| Compound | System | Method | Remark | Atomic binding energy to the surface, referenced to the atom in vacuum (positive if bound) [eV] |
|---|---|---|---|---|
| single Cu adatom on α-cristobalite SiO2(101) with 2.4 OSiMe3 and 2.4 OH per nm² | no reaction with the surface | PBEsol | the same calculation in r2SCAN+rVV10 missed its lab check; an atom lies within the surface | 0.57 |
| a single Mg adatom on W(110) | unreacted with the surface | PBEsol | the same calculation in r2SCAN+rVV10 missed its lab check | 2.27 |
| isolated Cu adatom on Cl-terminated Si(100)-(2×1) (one Cl per dimer atom) | no reaction with the surface | rev-vdW-DF2 | the same calculation in r2SCAN+rVV10 missed its lab check; an atom lies within the surface | 1.75 |
| a single Pt adatom on bare MgO(100) | unreacted with the surface | HSE06+D3(BJ)//r²SCAN+rVV10 | the same calculation in r2SCAN+rVV10 missed its lab check | 2.59 |
| a single In adatom on bare GaN(10-10) | unreacted with the surface | PBEsol | the same calculation in r2SCAN+rVV10 missed its lab check | 2.14 |
| isolated Al atom on TiN(111) capped with a complete layer of O on the lattice sites of the next N layer | no reaction with the surface | PBEsol | the same calculation in r2SCAN+rVV10 missed its lab check; an idealized termination | 3.74 |
| one Ir adatom on the clean monoclinic HfO₂(1̄11) surface | no reaction with the surface | r²SCAN+rVV10 | this method missed its lab check; rests on an intact structure that is metastable against reacting with the surface | 3.00 |
| lone Ti adatom on an octahedrally coordinated (1T) HfS₂ monolayer | no reaction with the surface | PBEsol | the same calculation in r2SCAN+rVV10 missed its lab check | 5.33 |
| single Au adatom supported on a WSe₂ monolayer sheet | no reaction with the surface | HSE06+D3(BJ)//r²SCAN+rVV10 | the same calculation in r2SCAN+rVV10 missed its lab check | 0.95 |
| single Au adatom on hydroxylated α-Al2O3(0001), with 15.3 bridging OH per nm² | no reaction with the surface | HSE06+D3(BJ)//r²SCAN+rVV10 | the same calculation in r2SCAN+rVV10 missed its lab check | 0.78 |
| a single Cu adatom on bare InP(110) | unreacted with the surface | PBEsol | the same calculation in r2SCAN+rVV10 missed its lab check; an atom lies within the surface | 2.81 |
| a single Mo adatom on Ru(0001), with a full layer of H in fcc hollows | including any reaction with the surface | PBEsol | the same calculation in r2SCAN+rVV10 missed its lab check; it reacts with the surface, and a lower structure may well be missing | 4.54 |
| single Sb adatom on a free monolayer of MoS2, with one top S in 16 missing | no reaction with the surface | r²SCAN+rVV10 | this method missed its lab check | 3.23 |
| lone In adatom on the bare (010) face of NiSi (space group No. 62 in the Pnma setting, b shortest) | no reaction with the surface | r²SCAN+rVV10 | this method missed its lab check; the thin slab distorts; the surface is metastable, as it has a lower form | 3.46 |
| single Pt adatom on bare wurtzite ZnO(10-10) | no reaction with the surface | r²SCAN+rVV10 | this method missed its lab check | 3.09 |
| isolated Ta atom on pristine W₂N(001) (tetragonal, prototype β-Mo₂N) | no reaction with the surface | RPBE | the same calculation in r2SCAN+rVV10 missed its lab check; rests on an intact structure that is metastable against reacting with the surface; the surface is metastable, as it has a lower form | 5.79 |
| one adsorbed Ti atom on the bare (101̄0) surface of AlN | no reaction with the surface | PBEsol | the same calculation in r2SCAN+rVV10 missed its lab check | 4.36 |
| one adsorbed Ta atom on the bare (110) surface of GaAs | adsorbate–surface reactions permitted | rev-vdW-DF2 | the same calculation in r2SCAN+rVV10 missed its lab check; it reacts with the surface, and a lower structure may well be missing | 5.50 |
| Ni/Cu(111) (single adatom) | no reaction with the surface | r²SCAN+rVV10 | this method missed its lab check | 3.14 |
| single Rh adatom on θ-TaN(0001), with a full layer of NH in the places of the next N | no reaction with the surface | r²SCAN+rVV10 | this method missed its lab check; the program warned about an electronic state; the slab's magnetism may be an artefact; an idealized termination | 1.82 |
| a single W adatom on monolayer 1T-PtSe2 | including any reaction with the surface | HSE06+D3(BJ)//r²SCAN+rVV10 | the same calculation in r2SCAN+rVV10 missed its lab check; includes a reaction with the surface | 6.42 |
| single Ru adatom on monolayer h-BN | no reaction with the surface | rev-vdW-DF2 | the same calculation in r2SCAN+rVV10 missed its lab check | 1.19 |